{"formula": "bare TiN(100)", "case": "reaction W(CO)6 → W(CO)5* + CO* at a full inhibitor layer of butanethiol (bound by BuSH → C4H9S* + ½ H2; 5.6 per nm²), 1.78 nm² cell, gas at 10 Pa", "xc": "transition-state theory on optB88-vdW//r²SCAN+rVV10", "remark": "not checked against measurements; from a constrained structure, not a true saddle; its electronic state is in doubt; the inhibitors move aside, over an unknown barrier; the reference layer relaxed to a lower form; with estimated vibrations", "log10 k_fwd (k_fwd in s⁻¹, adsorbed reactant) at 250 °C": -42.8}
{"formula": "freestanding Hf0.5Zr0.5O2 membrane with (111) faces and 5 cation layers, derived from the polar oIII polymorph (Pca2_1)", "case": "polar axis along c, alternating Hf and Zr planes, 4 HF adsorbed per 45 Å² surface cell on each side", "xc": "r²SCAN+rVV10", "remark": "not checked against measurements", "mean bond length of F bound to 1 cation (at the polarization's positive face) [Å]": 2.06, "mean Bader charge of F bound to 1 cation (at the polarization's positive face) [e]": -0.78, "⟨M–F⟩ bond length of 2-coordinated F at the positive polar (P⁺) termination [Å]": 2.15, "avg. Bader charge of F (CN = 2, +P surface) [e]": -0.78, "⟨M–F⟩ bond length of 3-coordinated F at the positive polar (P⁺) termination [Å]": 2.31, "avg. Bader charge of F (CN = 3, +P surface) [e]": -0.80}
{"formula": "otherwise clean (11-20)-oriented GaN surface", "case": "reaction NH3(g) + C2H5* → NH2* + C2H6(g) (exchange with a surface group; the molecule's H atom bonds to the surface group's C atom, and the rest of the molecule stays on the surface) at a surface Ga atom, H on an adjacent N, 1.14 nm² surface cell", "xc": "r²SCAN+rVV10", "d(H–C) at the TS (bond formed) [Å]": 1.41, "R(N-H) in the transition-state geometry, bond broken [Å]": 1.41, "R(Ga-C) in the transition-state geometry, bond broken [Å]": 2.18, "ν_i(TS), lower bound [cm-1]": 1336}
{"formula": "Mo(110) (clean surface)", "case": "MoO2Cl2 adsorbed on a full inhibitor layer of phenol (bound by phenol → C6H5O* + ½ H2; 2.6 per nm²), less one molecule per cell,, supercell area of 1.54 nm²", "xc": "r²SCAN+rVV10", "remark": "not checked against measurements", "adsorption energy for molecular (undissociated) adsorption, negative if favorable [eV]": -5.13}
{"formula": "tetragonal (P42/nmc) Hf0.5Zr0.5O2 with Gd on 6.25% of the cation sites and compensating vacancies on 1.56% of the O sites", "case": "clamped to the polar phase's (111) plane at +3% biaxial strain, in its own lowest orientation, one quasi-random Hf15Zr15Gd2O63 cell", "xc": "LDA", "remark": "the same calculation in r2SCAN+rVV10 missed its lab check; the tetragonal cell is distorted, and is tetragonal only on average", "ε_r^S (static, mean)": 29.7, "static κ normal to the film at fixed strain, fourfold axis about 55° off the film normal": 23.4, "smallest principal component of the clamped static dielectric tensor": 22.2, "intermediate principal value of the clamped static dielectric tensor": 27.8, "highest principal component of the static clamped-strain permittivity": 39.1}
{"formula": "adsorbed Ru(CH2CHCHCH) on Ru(10-15)", "xc": "RPBE//rev-vdW-DF2", "remark": "the same calculation in rev-vdW-DF2 missed its lab check", "formation energy E_f with respect to solid ruthenium and gaseous CH4 and H2 [eV]": 3.91}
{"formula": "bare W(110)", "case": "I atom (bonded to Hf, and to 3 W of the surface; one of 2 alike) of intact adsorbed HfI4, coverage 0.88 per nm²", "xc": "PBEsol ΔSCF on r²SCAN+rVV10 geometries", "remark": "its lab check passed, but had no case like this; partly dissociated, with a bond stretched by over 18%", "E_B(I 3d5/2) (E_F = 0, calibrated to one experimental line) [eV]": 620.49}
{"formula": "amorphous In-Ga-Zn oxide (In:Ga:Zn = 5:1:6)", "case": "O atom (bonded to 4 In; 2.82 Å from the defect) at interstitial H (charge -1; as a hydroxyl; nearest metals In at 2.6 Å, Zn at 2.6 Å, In at 2.7 Å, Zn at 2.7 Å and In at 2.8 Å)", "xc": "HSE06 on r²SCAN geometries", "remark": "such values missed their lab check; a learned potential made the glass; the structure isn't a minimum in HSE06; it may ionize in a larger cell; metals trap two of the electrons, and in HSE06 such forms are almost never as stable as charge +1", "¹⁷O QCC (C_Q) [MHz]": 2.30}
{"formula": "InP", "sg": "F-43m", "case": "slip by 1/6[11-2] on (111), in the glide set, under 3% compressive strain along the plane's normal, counting the work against that constant stress", "xc": "PBEsol on r²SCAN geometries", "remark": "not checked against measurements", "unstable stacking fault energy γ_usf with relaxation only normal to the slip plane [mJ/m²]": 1228, "generalized stacking fault energy (GSFE) at the end of the slip path, relaxed only normal to the fault plane [mJ/m²]": 25.9}
{"formula": "non-crystalline In–Ga–Zn oxide with [In]:[Ga]:[Zn] = 2:1:3", "case": "In atom (neighbours O at 2.11, 2.13, 2.16, 2.19 and 2.19 Å; nearest metal Zn at 2.93 Å; 2.36 Å from the defect) at an O vacancy (charge +1; the missing O was bonded to 2 In and 2 Zn; nearest metals In at 1.9 Å, Zn at 2.1 Å, In at 2.4 Å, Zn at 2.5 Å and Zn at 3.5 Å)", "xc": "LAK on r²SCAN geometries", "remark": "not checked against measurements; a learned potential made the glass; the isotropic part lacks core polarization; this form is never the stable one in HSE06", "a_iso(¹¹⁵In) [MHz]": 28.0, "¹¹⁵In A-tensor principal value (smallest by absolute value) [MHz]": 21.0, "second-strongest principal hyperfine coupling to the indium-115 nucleus [MHz]": 23.0, "¹¹⁵In HFCC (largest-magnitude principal component) [MHz]": 40.1}
{"formula": "an antiparallel bilayer of SnS2 sliding from AbC AcB to AbC BaC stacking", "case": "at -4% biaxial strain, sites lettered from the bottom, anions in capitals", "xc": "rev-vdW-DF2", "remark": "not checked against measurements; sensitive to the choice of valence shells", "energy per unit area required to separate the layers [meV/Å^2]": 17.53, "sliding energy barrier [meV per unit cell]": 14.63, "barrier height per unit area along the sliding path [meV/Å^2]": 1.356, "critical shear stress for interlayer sliding [MPa]": 337}
{"formula": "CH3C(C)CH(a) → CH3CC(a) + CH(a) on the nickel (111) surface", "xc": "harmonic transition-state theory on optB88-vdW//rev-vdW-DF2", "remark": "the same calculation in rev-vdW-DF2 missed its lab check on barriers", "base-10 logarithm of the forward reaction rate constant in s⁻¹ at 200 °C": 3.0, "base-10 logarithm of the forward reaction rate constant in s⁻¹ at 300 °C": 4.8, "base-10 logarithm of the forward reaction rate constant in s⁻¹ at 400 °C": 6.1, "log10 of the backward rate constant in site⁻¹ s⁻¹ at 300 °C and unit coverages": 4.1}
{"formula": "bare α-Al2O3(0001)", "case": "F atom (in F4W; bonded to W, and to Al of the surface) of reacted WF6 (split into F4W (on Al and O) and 2 × F (on Al)), coverage 0.73 per nm²", "xc": "r²SCAN ΔSCF on r²SCAN+rVV10 geometries", "remark": "not checked against measurements; other products may be lower", "F 1s BE shift (reference: F attached to W in WF6 vapor) [eV]": -2.00, "initial-state F 1s chemical shift referenced to W-bonded F in the free WF6 molecule [eV]": -1.41, "F 1s BE shift due to final-state effects, referenced to F bound to W in WF6 vapor [eV]": -0.59}
{"formula": "wurtzite-structure Al0.67Sc0.33N containing 8.33 at.% magnesium and 8.33 at.% silicon relative to total cations", "case": "fully relaxed, single Al24Sc16Si4Mg4N48 SQS, single domain", "xc": "HSE06", "remark": "not checked against measurements", "33 component of the piezoelectric stress tensor e [C/m²]": 2.59, "31 component of the piezoelectric stress tensor e [C/m²]": -0.70, "15 component of the piezoelectric stress tensor e [C/m²]": -0.24, "piezoelectric stress constant e31,f of a clamped thin film [C/m²]": -2.45}
{"formula": "rutile F2Mg", "sg": "P4_2/mnm, tetragonal", "case": "phosphorus incorporated on the magnesium sublattice", "xc": "HSE06", "highest thermodynamically stable charge state [e]": 3, "lower limit of the stable charge states [e]": -3}
{"formula": "amorphous In-Ga-Zn oxide (In:Ga:Zn = 3:1:1)", "case": "O atom (bonded to 2 In and 2 Zn at 1.93 to 2.19 Å), defect-free, quenched sample 3", "xc": "r²SCAN with semicore states", "remark": "such values missed their lab check; a learned potential made the glass", "¹⁷O QCC (C_Q) [MHz]": -2.39}
{"formula": "SiH3Cl adsorbed on bare RuAl(110)", "case": "coverage 1.00 per nm², reacted: split into SiH (on Ru), 2 × H (on Ru) and Cl (on Al and Ru), 2 Si-H and 1 Si-Cl bonds opened", "xc": "RPBE", "remark": "the same calculation in r2SCAN+rVV10 missed its lab check; other products may be lower", "reactive chemisorption energy, gas-phase reference (negative = exothermic) [eV]": -2.79}
{"formula": "bare Cu(111)", "case": "MoF6 adsorbed, 0.88 nm² cell, gas at 10 Pa", "xc": "transition-state theory on rev-vdW-DF2//r²SCAN+rVV10", "remark": "this method missed its lab check on desorption", "log10 of the equilibrium fractional coverage by the intact molecule at 250 °C, ignoring reactions": -4.2}
{"formula": "Ge", "case": "substitutional nitrogen, experimental lattice constant, charge state 0, T_d symmetry", "xc": "r2SCAN", "remark": "the cell may be too small; may depend on the cell's size and k-points", "interatomic distance d_N–Ge from the defect N, averaged over 4 adjacent Ge atoms [Å]": 2.139, "total spin moment m_spin [Bohr magnetons]": 1}
{"formula": "OH-terminated α-cristobalite SiO2(101) bearing 4.9 single Si–OH groups per square nanometer", "case": "N atom (in C6H19N3Sb; bonded to 2 C and Sb) of reacted Sb(NMe2)3 (turned into C6H19N3Sb (with H from the slab, on O)), at a coverage of 0.61/nm²", "xc": "r²SCAN on r²SCAN+rVV10 geometries", "remark": "other products may be lower; less sure, as electrons probably drifted into a level that the hole pulls down", "Bader atomic charge q(N) in the core-hole final state, hole charge counted [e]": -1.20, "Bader electron gain ΔN of the adsorbate in response to core ionization (overestimates the transferred charge)": 0.11}
{"formula": "amorphous InGaZnO4 (cooled at 3 K/ps)", "case": "O atom (bonded to 2 In and 1 Ga; 3.02 Å from the defect) at an O vacancy holding one H (charge +1; as H on metal; the missing O was bonded to 1 Ga and 3 Zn; nearest metals Ga at 1.8 Å, Zn at 1.9 Å, Zn at 2.9 Å, Zn at 3.1 Å and Ga at 3.3 Å)", "xc": "LAK on r²SCAN geometries", "remark": "such values missed their lab check; a learned potential made the glass; includes a lasting rearrangement of the glass", "¹⁷O QCC (C_Q) [MHz]": 4.04}
{"formula": "gaseous LaCp2(SMe)", "xc": "PBE0-D3(BJ)", "minimum La-C distance from the central atom to a ligand [Å]": 2.788, "longest La–C coordination distance at the La center [Å]": 2.801, "interatomic distance between the central lanthanum atom and the sulfur atom of the ligand [Å]": 2.720, "IAO net atomic charge on the central lanthanum atom [e]": 1.08, "q_Bader(La), central atom [e]": 1.88}
{"formula": "amorphous In-Ga-Zn oxide (In:Ga:Zn = 1:3:2)", "case": "O atom (bonded to 2 Ga and 1 Zn; 3.65 Å from the defect) at interstitial H (charge +1; as a hydroxyl; nearest metals Zn at 2.5 Å, In at 2.5 Å, Ga at 2.5 Å, Zn at 2.6 Å and In at 2.7 Å)", "xc": "HSE06 on r²SCAN geometries", "remark": "such values missed their lab check; a learned potential made the glass", "¹⁷O QCC (C_Q) [MHz]": 5.60}
{"formula": "gas-phase dissociative ionization e⁻ + TiCl4(NMe3) → TiCl3(NMe3)⁺ + Cl + 2 e⁻", "xc": "r²SCAN-D4//ωB97X-D3(BJ)", "remark": "not checked against measurements", "0 K thermochemical threshold energy [eV]": 10.02}
{"formula": "fluorinated rutile SnO2(110) surface with F coverage of 9.3 nm⁻²", "case": "reaction Sn* + 4 F* + 2 Hhfac(g) → Sn vacancy + SnF2(hfac)2(g) + 2 HF(g) at a top Sn atom (originally bonded to 5 O and 1 F), cell area 1.29 nm²", "xc": "ωB97M-V//r²SCAN+rVV10", "remark": "r2SCAN+rVV10 missed its lab check on which materials etch; sensitive to the slab's thickness", "overall reaction energy per atom removed [eV]": 5.19}
{"formula": "Si(100)-2×1 slab with one OH on every dimer atom on one side of the row and one H on every dimer atom on the other", "case": "reaction O-H* + BCl3 → O-BCl2* + HCl (first ligand exchange), simulation cell of area 1.18 nm²", "xc": "transition-state theory on HSE06-D3(BJ)//r²SCAN+rVV10", "remark": "r2SCAN+rVV10 missed its lab check on barriers", "log_10 k(400 °C) for barrier crossing by the adsorbed reactant (k in s⁻¹)": 5.9}
{"formula": "Si2Ta", "sg": "P6_222, hexagonal", "case": "tungsten incorporated on the silicon sublattice", "xc": "PBEsol", "remark": "not checked against measurements", "formation energy relative to the most stable W site in the extreme Ta-rich limit, where a native defect has zero formation energy [eV]": 0.00, "formation energy relative to the most stable W site in the extreme Si-rich limit, where a native defect has zero formation energy [eV]": 6.10, "formation energy above that of the most favorable W site, for chemical potentials at the middle of their allowed range [eV]": 2.99}
{"formula": "otherwise H-terminated Si(110)", "case": "reaction Si2H5* + H* → SiH2* + SiH4(g) (elimination from an adsorbed fragment; the group's SiH3 leaves with the other site's H, and its Si atom bonds to that site) at two bonded surface atoms (Ge-Si2H5 and Ge-H), simulation cell of area 1.25 nm²", "xc": "HSE06-D3(BJ)//r²SCAN+rVV10 with a CCSD(T) cluster correction", "remark": "not checked against measurements; a lower path may exist", "reaction barrier [eV]": 2.80, "reverse barrier from the adsorbed products [eV]": 1.40}
{"formula": "freestanding HfO2 thin film with (111) surfaces and 5 cation layers derived from the cubic P-43m structure", "case": "at -1.5% biaxial strain, bare, held to its symmetry", "xc": "r²SCAN on r²SCAN+rVV10 geometries", "remark": "not checked against measurements", "E_bulk(parent crystal, same strain) − E_bulk(monoclinic P21/c, unstrained) [meV per cation]": 191.8}
{"formula": "neutral N atom interacting with a neutral La atom in vacuum", "case": "zero of energy at infinitely separated atoms, lowest electronic state obtained", "xc": "scalar-relativistic LDA", "remark": "not checked against measurements", "interaction potential at an internuclear distance of 1.1 Å [eV]": 28.31, "interaction potential at an internuclear distance of 1.2 Å [eV]": 12.36, "interaction potential at an internuclear distance of 1.3 Å [eV]": 2.936, "interaction potential at an internuclear distance of 1.4 Å [eV]": -2.487, "interaction potential at an internuclear distance of 1.5 Å [eV]": -5.492}
{"formula": "layer of atomically adsorbed nitrogen on the Si termination of ZrSi2(021) (axis convention c < a < b)", "case": "A = 0.92 nm²", "xc": "optB88-vdW//rev-vdW-DF2", "remark": "not checked against measurements", "mean energy of formation per adsorbate from N2(g) at 1.1 per nm² [eV]": -1.26, "mean energy of formation per adsorbate from N2(g) at 4.4 per nm² [eV]": -1.15}
{"formula": "elementary step CH2CH* → CH2* + CH* on CoAl(110) with mixed Al/Co termination", "xc": "rev-vdW-DF2", "transition-state C–C bond length for the bond being broken [Å]": 2.08, "imaginary frequency of the transition state (magnitude, rigid slab) [cm-1]": 319, "net QTAIM charge on the adsorbate in the transition state [e]": -1.44, "ZPE correction to the forward barrier [eV]": -0.09}